amorphous Si$_3$N$_4$ with surface NH$_2$ (4.3 nm⁻²) and NH (4.3 nm⁻²), band of the symmetric N-H stretch of hydrogen-bonded NH2 bonded to Si (mixed with the antisymmetric N-H stretch of weakly hydrogen-bonded NH2 bonded to Si; one mode per cell) at the reacting site before the step N-H* + SiMe3(NMe2) → N-SiMe3* + HNMe2, in-plane cell area of 1.2 nm²
functional: r2SCAN+rVV10
remark: one small patch, and a learned potential made the glass
⟨d⟩ of the stretching bonds: 1.008 Å
bond-parallel Cartesian force constant k$_∥$ between the two bonded atoms: 42.7 eV/Å²
participation of the named motion in the band: 50 %
H···N hydrogen bond distance: 2.13 Å

SrTiO$_3$ in the cubic Pm-3m structure with 3.7% of the Ti atoms replaced by Sn (6.2×10²⁰ cm⁻³), non-SOC calculation, ordered array of neutral impurities, host at its undoped r2SCAN lattice constants
functional: LAK on r2SCAN geometries
remark: the same calculation in HSE06 missed its lab check; forms that distort the whole host were lower
calculated ΔE$_g$ on doping (host-like band edges): 0.043 eV

gas-phase reaction Rh(hfac)(CO)$_2$ + H$_2$O$_2$ → Rh(OOH)(CO)$_2$ + Hhfac, Hhfac: hexafluoroacetylacetone (enol), hfac: hexafluoroacetylacetonate
functional: collision-limit rate theory on ωB97M-V//ωB97X-D3(BJ)
remark: this method missed its lab check on rates; no saddle was found, and the real rate may be far lower; a second search found a slower path, over a saddle
decadic logarithm of an upper limit on the reaction rate constant in cm³ per molecule per second at 100 °C in the high-pressure limit: -22.4
decadic logarithm of an upper limit on the reaction rate constant in cm³ per molecule per second at 200 °C in the high-pressure limit: -19.2
decadic logarithm of an upper limit on the reaction rate constant in cm³ per molecule per second at 300 °C in the high-pressure limit: -17.1
decadic logarithm of an upper limit on the reaction rate constant in cm³ per molecule per second at 400 °C in the high-pressure limit: -15.6

clean (111) surface of germanium in its 2×2 adatom reconstruction, reaction SbH3(g) → SbH2* + H* (dissociative adsorption; SbH2 goes to the Ge adatom and H to the Ge rest atom) at an adatom and the nearest rest atom (bare Ge and bare Ge), A = 1.66 nm² per surface cell
functional: r2SCAN+rVV10
remark: not checked against measurements
adsorption energy before reaction (negative if bound): -0.33 eV
reaction energy relative to the separated reactants: -1.33 eV

gaseous PhPO3H2, name: phenylphosphonic acid
functional: G0W0@ωB97X-D3(BJ)//ωB97X-D3(BJ)
remark: not checked against measurements
IE of occupied level 18, numbered from the top with degenerate levels merged: 20.1 eV
IE of occupied level 19, numbered from the top with degenerate levels merged: 21.4 eV
IE of occupied level 20, numbered from the top with degenerate levels merged: 24.0 eV
IE of occupied level 21, numbered from the top with degenerate levels merged: 26.8 eV
IE of occupied level 22, numbered from the top with degenerate levels merged: 29.9 eV
IE of occupied level 23, numbered from the top with degenerate levels merged: 32.3 eV

bare TiN(100), ordered monolayer of the carboxylic acid C7HF5O2 (R-COOH → RCOO* + ½ H2, R = pentafluorophenyl), 3.2 molecules per nm², 2 per cell
functional: rev-vdW-DF2
remark: this kind of calculation missed its lab check; such tilts were far too large
tail tilt ⟨θ⟩ from the surface normal: 41.5 degrees

pristine Ta(110), ordered monolayer of the thiol C18H38S (R-SH → RS* + ½ H2, R = octadecyl), surface density 3.72 molecules per nm², 2 in each cell
functional: r2SCAN+rVV10 on rev-vdW-DF2 geometries
remark: this kind of calculation missed its lab check; such changes were mostly too negative
ΔΦ: -2.30 eV

sublimation 1/2 Zn2(C9H20N3)2(hmds)2(s) → ZnC15H38N4Si2(g) (C9H20N3 has SMILES CCN(CC)C(=[N-])N(CC)CC), molecular solid, P-1, 2 f.u. per primitive cell
functional: r2SCAN+rVV10//rev-vdW-DF2
remark: the same calculation in rev-vdW-DF2 missed its lab check on differences between like compounds
electronic sublimation energy (no vibrational corrections): 196.0 kJ mol⁻¹
enthalpy of sublimation at 298 K, estimated as the static sublimation energy minus 2RT: 191.1 kJ mol⁻¹

GaInO$_4$Zn [P2/m, No. 10], Ga-vacancy pair (Ga$_{Zn}$–Vac$_{In}$), with an ordered cation distribution, In sublattice site surrounded by 6 O at 2.19 Å on average, net spin moment 1 μB when the charge is +1 and 2 μB when it is 0, in a metastable geometry when it is +1
functional: HSE
remark: may be a broken-symmetry spin state; one charge is never the lowest (negative U); the same atoms are lower as another defect; the carrier changes its orbital on the way; such barriers missed their lab check, and real ones can be far lower
classical hole capture barrier at charge 0 from the configuration coordinate diagram: 0.10 eV

In at the Σ11 (332)[1-10] symmetric tilt grain boundary of fcc Cu, solute coverage of one atom per 1.20 nm²
functional: RPBE
remark: the same calculation in r2SCAN missed its lab check
segregation energy at the most stable site, relative to a substitutional site in bulk Cu (negative = favorable segregation): -0.57 eV

reaction H2* + I* → HI* + H* on Al/Cu-terminated θ-CuAl2(101)
functional: r2SCAN+rVV10//rev-vdW-DF2
remark: the same calculation in rev-vdW-DF2 missed its lab check
activation energy relative to the separately adsorbed reactants: 1.32 eV

gaseous CrCp2
functional: PBE0-D3(BJ)
remark: a ground state's spin is unsure
dipole moment: 0.40 D

diamond cubic Si [Fd-3m, No. 227], Al interstitial (Al$_{i}$), q = +1
functional: r2SCAN + T-matrix
remark: not checked against measurements
lowest resonance frequency in phonon scattering from the phase shifts, including broad resonances: 7.1 THz

initially bare Mo(110), then modified (added H: 21.5 per nm²), recoil ejection of Mo from the surface, kick along the outward normal to the Mo atom, which has 10 Mo-Mo and 4 Mo-H bonds to the surface and lies 1.17 Å below the highest atom, 0.84 nm² cell at 0 K, one trajectory after a recoil of 10.13 eV
functional: r2SCAN molecular dynamics
maximum restoring force on the Mo atom: 3.72 eV/Å
vertical distance risen by Mo at the point of strongest force: 2.95 Å
polar ejection angle θ as the Mo clears the surface: 1 degrees
kinetic energy of Mo parallel to the surface at the moment of escape: 0.00 eV
kinetic energy in the slab upon escape of the molybdenum atom: 0.56 eV
max atomic displacement (slab atoms, at the time of Mo escape): 1.50 Å

amorphous oxide with a metal composition of In:Ga:Zn = 3:2:1, 12 Zn atoms, undefected host, quenched structure no. 5
functional: HSE06 on r2SCAN geometries
remark: such values missed their lab check; a learned potential made the glass
mean absolute ⁶⁷Zn quadrupolar coupling constant C_Q over all sites: 20.5 MHz
site-averaged magnitude of the ⁶⁷Zn NMR quadrupolar coupling C_Q (6 sites with 4 O in the first coordination shell): 23.0 MHz
site-averaged magnitude of the ⁶⁷Zn NMR quadrupolar coupling C_Q (5 sites with 5 O in the first coordination shell): 17.7 MHz

SiO$_2$ on (001) silicon, Si atom (bonded to 1 O at 1.69 Å and 3 Si at 2.35 to 2.36 Å; 1.8 Å from the defect's centre; 0.7 Å into the Si from the interface) at a regular Si-Si bond with added H (charge -1; 0.3 Å into the amorphous SiO2 from the interface) in a stack
functional: PBEsol ΔSCF on HSE06 geometries
remark: atoms' shifts narrowly missed their lab check; one small model of the interface; the passivant doesn't stay bonded at the defect; the frozen core made Si's shifts 12% too large in test molecules
defect-induced shift in the Si 2p binding energy of the same atom: -0.36 eV
Si 2p core-level shift in the initial-state approximation, with respect to the same atom in the absence of the defect: -0.36 eV
final-state contribution to the Si 2p core-level shift relative to the same atom without the defect: 0.00 eV